First-principles data

r²SCAN gives zinc-blende SiGe [F-43m] a bulk elastic modulus of 84 GPa.